First-principles data

| formula | space group | case | method | remark | result |
|---|---|---|---|---|---|
| amorphous In-Ga-Zn oxide (In:Ga:Zn = 2:1:2) | - | O atom (bonded to 2 In, 1 Ga and 1 Zn; 2.86 Å from the defect) at an O vacancy holding one H (charge +1; as H on metal; the missing O was bonded to 2 Ga and 1 Zn; nearest metals Ga at 1.7 Å, Zn at 2.1 Å, Ga at 2.8 Å, Zn at 2.9 Å and In at 3.4 Å) | r²SCAN | such values missed their lab check; a learned potential made the glass; includes a lasting rearrangement of the glass | ¹⁷O quadrupolar coupling constant C_Q 2.94 MHz; ηQ 0.44 |
| ZnF2 (110) surface | - | reaction Zn* + 2 F* + CH3COOH(g) → Zn vacancy + ZnF(CH3COO)(g) + HF(g) at a top Zn atom (originally bonded to 5 F), 1.65 nm² surface cell | rev-vdW-DF2//r2SCAN+rVV10 | r2SCAN+rVV10 missed its lab check on which materials etch | overall reaction energy per atom removed 2.96 eV |
| wurtzite ZnO | P63mc | Ag on Zn's site next to interstitial Li, charge +1, spin 1/2, about Cs symmetry, nucleus: Ag with 4 O at 2.03 to 2.38 Å and 1 Li at 2.60 Å, part of the defect and with the most spin | DD-PBE0 on HSE06 geometries | transition-metal guests' couplings missed their lab check; the orbital term is left out, and may be large | ¹⁰⁷Ag isotropic hyperfine parameter A_iso -66.2 MHz; (A∥ − A_iso)/2 for ¹⁰⁷Ag -27.7 MHz |
| short-circuited Ru(0001)/ZrO2(111)/Ru(0001) capacitor with a polar Pca2_1 film | - | 6 cation planes thick, hcp Ru strained to fit the film, abrupt single-domain model, polarization counted from cubic fluorite, with 1/2 O added for each outermost cation at its top interface, polarized toward the top interface | PBEsol on r2SCAN+rVV10 geometries | not checked against measurements | ΔΦBn (top interface, vs. stoichiometric interface) 0.32 eV |
| diffusion of the interstitial N along the coincidence interface of B20 CoSi(001) with Ti-terminated TiN(111) | - | 6:15 surface unit cells, twist angle 0°, in-plane strain in TiN of 1.5% and -2.4% | r²SCAN | this method missed its lab check; an idealized interface; the host has moments that may be an artifact; not relaxed in its magnetic state; r2SCAN probably overstates its magnetism; the interface was relaxed in a higher electronic state | diffusion barrier along [100] 1.53 eV; diffusion barrier along [010] 1.79 eV; minimum migration barrier over directions, relative to the bulk value 0.44 eV; migration barrier in the easiest direction minus the bulk's, plus the segregation energy -3.23 eV |
| zinc-blende GaAs | F-43m | C on As's site next to a vacancy of As, charge +1, spin 1/2, about Cs symmetry, nucleus: Ga with 3 As at 2.41 Å, 4.27 Å from the atom with the most spin, mean of 2 alike | DD-PBE0 on HSE06 geometries | this charge is never the stable one; the isotropic part lacks core polarization | ⁶⁹Ga isotropic hyperfine coupling 29.8 MHz; axial hyperfine coupling constant b of ⁶⁹Ga (with A∥ = a + 2b) 20.8 MHz |
| 4H-carborundum | - | interstitial hydrogen atom complexed with substitutional boron on the carbon site (H_i–B_C), at a cubic (k) C lattice site, total spin moment 1 μB in the -1 charge state and 0 μB in the -2 charge state | DD-r2SCAN | one charge is never the lowest (negative U); the pair isn't bound at some charges; one vibration describes it poorly; from an extrapolated curve; such values missed their lab check | mean number of phonons emitted (Huang–Rhys factor) on relaxing in charge state -2 from the charge -1 geometry 17 |
| bare (110) surface of GaP | - | etch step *PH2 + *PH → *P + PH3(g) (PH3 forming from PH2 and a neighbouring PH; once the site has reacted with 3 HF), 1.25 nm² surface cell | r2SCAN+rVV10 | not checked against measurements; the initial surface may have a lower form; the product's form varies between like surfaces | backward activation energy Ea,b (adsorbed products as reference) 0.36 eV |
| (0001)-oriented AlN with three-quarters of a monolayer of fluorine atoms, referenced to the topmost aluminum layer | - | C atom (bonded to 3 H and C; C-C 1.57 Å) of intact adsorbed ZnEt2, adsorbed at a surface density of 1.00 × 10¹⁴ per cm² | PBEsol ΔSCF on r2SCAN+rVV10 geometries | not checked against measurements; the slab has an unscreened polarization field; at best metastable, as a reacted form is lower; a bond of the surface opens | C 1s chemical shift with respect to C bonded to 3 H and C in diethylzinc vapor 0.70 eV |
| vanadium(III) nitride (VN) | P-6m2 | interstitial gold atom (Au_i) | PBEsol on r2SCAN geometries | not checked against measurements; it pushes an atom of V off its site | Au defect formation energy (reference: elemental bulk Au) 15.70 eV |
| the reaction Co(CO)3(NO)* → Co(CO)2(NO)* + CO* on Co/Si-terminated CoSi(100) precovered with 3.4 CO per nm² | - | 1.17 nm² cell | harmonic transition-state theory on r2SCAN+rVV10//rev-vdW-DF2 | the same calculation in rev-vdW-DF2 missed its lab check on clean surfaces' barriers; no saddle, as the path falls straight to the products; the slab's lower magnetic state isn't used; may be too fast, as any rise to the separated fragments isn't counted; further bonds break past the saddle | log10(sr) at 300 °C, with sr the reactive sticking coefficient without blocking by the layer 0.0 |
| amorphous indium gallium oxide with an atomic In:Ga ratio of 1:1 | - | O atom (bonded to 1 In and 2 Ga; 3.41 Å from the defect) at interstitial H (charge -1; as H on metal; nearest metals Ga at 1.5 Å, Ga at 2.6 Å, Ga at 2.9 Å, In at 2.9 Å and Ga at 3.0 Å) | LAK on r2SCAN geometries | such values missed their lab check; a learned potential made the glass; usually not the lowest form at this charge; includes a lasting rearrangement of the glass | ¹⁷O quadrupolar coupling constant C_Q 4.30 MHz |
| Zn diffusion along the coincidence interface of Cu(111) with C-terminated 3C-SiC(-1-1-1) | - | 13:9 surface unit cells, twist angle 13.9°, in-plane strain in SiC of -1.4% and -1.4% | PBEsol | the same calculation in r2SCAN missed its lab check; an idealized interface | energy of Zn in the substitutional position above its ground-state configuration there 0.00 eV; relative energy of the substitutional Zn–vacancy pair on Cu sites, referenced to the most stable Zn state there 0.54 eV |
| clean anatase TiO2(101) surface | - | Cl atom (bonded to 3 F, and to O of the surface) of intact adsorbed ClF3, adsorbed at a surface density of 0.86 × 10¹⁴ per cm² | r2SCAN ΔSCF on r2SCAN+rVV10 geometries | not checked against measurements; at best metastable, as a reacted form is lower; less sure, as electrons probably drifted into a level that the hole pulls down | Cl 2p3/2 BE shift from Cl with 3 bonded F neighbors in ClF3 vapor -3.31 eV; electronic relaxation part of the chlorine 2p3/2 XPS shift, referenced to Cl attached to 3 F in ClF3 vapour -2.90 eV |
| monoclinic zirconium(IV) oxide | P21/c | substitutional silver on the zirconium site (Ag_Zr), charge -2, spin 1/2, about C1 symmetry, nucleus: O with 2 Zr at 1.99 to 2.08 Å and 1 Ag at 2.07 Å, 2.07 Å from the atom with the most spin | HSE06 | - | net p-electron spin within the atom's projector augmented-wave sphere 0.110 electrons |
| the reaction CO* → C* + O* on Si-terminated TaSi2(10-12) precovered with 15.7 Si per nm² | - | 1.53 nm² cell | optB88-vdW//rev-vdW-DF2 | the same calculation in rev-vdW-DF2 missed its lab check on clean surfaces' barriers; an adsorbed state may be short-lived; the layer has a lower arrangement that the search missed; the saddle has no imaginary mode on a rigid slab; the surface itself rearranges; the layer is metastable | Ea from the adsorbed reactant 0.59 eV |
| hafnium zirconate (HfZrO4) | Pc | substitutional aluminum on the hafnium site (Al_Hf), net spin moment: 1 μB for charge 0, 0 μB for charge -1 | HISS | the same atoms are lower as another defect; such values missed their lab check | emission linewidth at 0 K for electron capture by the 0 charge state 0.59 eV |
| amorphous In-Ga-Zn oxide (In:Ga:Zn = 5:1:3) | - | O atom (bonded to 2 In and 2 Zn; to 1 In and 2 Zn without the defect; 3.49 Å from the defect) at an O vacancy with one H 3.0 Å away (charge -1; as H on metal; the missing O was bonded to 1 Ga and 2 Zn; the metals nearest to the vacant site are Ga at 1.6 Å, Zn at 1.7 Å, Zn at 2.0 Å, Zn at 3.0 Å and Zn at 3.2 Å) | HSE06 on r2SCAN geometries | such values missed their lab check; a learned potential made the glass; it may ionize in a larger cell; metals trap two of the electrons, and in HSE06 such forms are almost never as stable as charge +1 | ¹⁷O quadrupolar coupling constant C_Q -2.88 MHz |
| indium monophosphide (InP) | - | vacancy on the phosphorus sublattice complexed with substitutional nitrogen on the phosphorus site (V_P–N_P), charge 0, spin 1/2, about C1 symmetry, nucleus: In with 4 P at 2.56 to 2.57 Å, 4.27 Å from the atom with the most spin | DD-PBE0 on HSE06 geometries | this charge is never the stable one | Voronoi spin population of the atom 0.014 electrons |
| CuCl2 (001) surface | - | reaction Cu(acnac)2* → Cu vacancy + Cu(acnac)2(g) (acnac = 4-iminopent-2-en-2-olate) at a top Cu atom (originally bonded to 4 Cl), 1.67 nm² surface cell | r2SCAN+rVV10 | not checked against measurements; a lower magnetic state may exist; a state is an ion pair, not a neutral adsorbed molecule; a state may be metastable; an electron also moves, which the equation doesn't show; its electronic state is in doubt | desorption energy of the volatile etch product 2.03 eV |
| tetraboron carbide (B4C) | Cm | substitutional bismuth on the carbon site (Bi_C), site 2a, first coordination shell 6 × B, average site–B distance 1.74 Å | r²SCAN | - | net atomic charge of Bi from Bader analysis, defect charge state +1 0.30 e; net atomic charge of Bi from Bader analysis, defect charge state -1 0.43 e |
| single interstitial Pt atom in a-Al2O3 | - | charge state 0, ground-state site in each structural model, averaged over models | HSE06 on r2SCAN geometries | not checked against measurements; a learned potential made the glass | incorporation energy relative to an isolated Pt atom -2.41 eV |
| lithium and titanium co-doped zinc blende GaN, 4.17 at.% Li and 8.33 at.% Ti on the cation sublattice | - | unstressed, disorder represented by a single Ga42Ti4Li2N48 quasirandom cell | r2SCAN+rVV10 | - | Ga effective coordination number 3.9; average bond length of Ga 1.943 angstrom; Li effective coordination number 3.9; average bond length of Li 2.026 angstrom; Ti effective coordination number 4.0; average bond length of Ti 1.922 angstrom |
| clean (111) surface of aluminum | - | F atom (bonded to Al of the surface; one of 3 alike) of reacted SF6 (split into F3S (with no bond to the surface) and 3 × F (on Al)), adsorbed at a surface density of 0.91 × 10¹⁴ per cm² | r2SCAN+rVV10 | other products may be lower | length of the F-Al bond to the substrate 1.70 angstrom; height along the surface normal, measured from the adsorbate-free slab's topmost heavy atom 2.0 angstrom |
| Ge(110) surface with its remaining dangling bonds terminated by H | - | reaction GeCl2(g) → GeCl2* (addition to dangling bonds; the Ge atom bridges the two sites) at two bonded surface atoms (bare Ge and bare Ge), 1.36 nm² surface cell | r2SCAN+rVV10 | - | zero-point correction to Ea from the adsorbed state 0.00 eV; ZPE(TS) − ZPE(separated reactants) 0.02 eV; ZPE correction to the reaction energy, separated reactants → product 0.05 eV |
| gaseous Ru(C2Me2)(CO)4 | - | name: (2-butyne)tetracarbonylruthenium | binary-encounter-Bethe (BEB) theory on G0W0 levels//ωB97X-D3(BJ) | not checked against measurements | electron-impact ionisation rate coefficient for Maxwellian electrons at kT = 2 eV 1.1e-15 m³/s; electron-impact ionisation rate coefficient for Maxwellian electrons at kT = 3 eV 7e-15 m³/s; electron-impact ionisation rate coefficient for Maxwellian electrons at kT = 5 eV 3.9e-14 m³/s; electron-impact ionisation rate coefficient for Maxwellian electrons at kT = 10 eV 1.9e-13 m³/s |
| manganese substituted on a Si site at the CSL interface between C54-type TiSi2(001) and Ti-terminated TiN(111) | - | area per solute 1.38 nm², commensurate at 7:19 surface cells, twist angle of 4.2°, in-plane strains of -3.1% and -3.6% in TiN, lattice axes labelled a < b < c | RPBE | the same calculation in r2SCAN missed its lab check; an idealized interface, with no sites tried inside the TiN; may depend strongly on the coverage; the host has moments that may be an artifact; the interface was relaxed in a higher electronic state; the conductor would break within itself first | effect of solute on work of separation, per solute atom, Rice-Wang (positive = cohesion-enhancing, negative = embrittling), TiN-side fracture surface carrying the solute 1.13 eV |
| elementary step SiH3Cl* → SiH2Cl* + H* on the Si termination of tetragonal MoSi2(112) at 16.9 nm⁻² F precoverage | - | surface cell area 1.24 nm² | r2SCAN+rVV10//rev-vdW-DF2 | the same calculation in rev-vdW-DF2 missed its lab check on clean surfaces' barriers; the surface itself rearranges; the layer rearranges into a higher form than its reference, and a lower one may exist; the layer has a lower arrangement that the search missed; may include a further rebuilding of the surface | activation energy of the reverse reaction from the separately adsorbed products 0.73 eV |
| solid Cr(py)(CO)3 | - | molecular crystal, space group P21/c, 4 formula units per primitive cell | rev-vdW-DF2 | this method missed its lab check on differences between like compounds; this functional's sublimation energies depend on the pseudopotentials | ΔE_sub (static, no vibrations) 100.5 kJ/mol; enthalpy change on sublimation at 298 K 94.1 kJ/mol; static sublimation energy without molecular relaxation 102.5 kJ/mol; intramolecular energy change on going from the crystal conformation to the relaxed gas-phase conformation -2.0 kJ/mol |
| amorphous indium zinc oxide with an atomic In:Zn ratio of 5:1 | - | O atom (bonded to 2 In and 2 Zn; 3.20 Å from the defect) at interstitial H (charge -1; as a hydroxyl; nearest metals Zn at 2.4 Å, Zn at 2.4 Å, Zn at 2.5 Å, In at 2.5 Å and In at 3.1 Å) | LAK on r2SCAN geometries | such values missed their lab check; a learned potential made the glass; metals trap two of the electrons, and in HSE06 such forms are almost never as stable as charge +1; includes a lasting rearrangement of the glass | ¹⁷O quadrupolar coupling constant C_Q -2.03 MHz |
| hydroxylated bixbyite In2O3(111), with 3.4 bridging OH per nm² | - | surface O atom (bonded to H and In, and to Ga of the adsorbate; 0.8 Å above the adsorbate-free surface's top heavy atom) beside the adsorbed product of the step O-GaEt2* + H2O → O-GaEt(OH)* + C2H6 (earlier: GaEt3 binds at O-H and loses Et as C2H6), coverage 0.56 per nm² | r2SCAN on r2SCAN+rVV10 geometries | the product may have lower forms | Bader atomic charge q(O) in the electronic ground state -1.28 e; QTAIM charge of O in the presence of the core hole, including the hole's charge -0.85 e |
| amorphous indium zinc oxide with an atomic In:Zn ratio of 1:3 | - | Zn atom (bonded to 4 O; 2.41 Å from the defect) at an O vacancy (charge +2; the missing O was bonded to 2 In and 2 Zn; nearest metals Zn at 2.3 Å, Zn at 2.4 Å, In at 2.5 Å, In at 2.6 Å and Zn at 2.9 Å) | HSE06 on r2SCAN geometries | such values missed their lab check; a learned potential made the glass | QCC C_Q for Zn-67 36.9 MHz |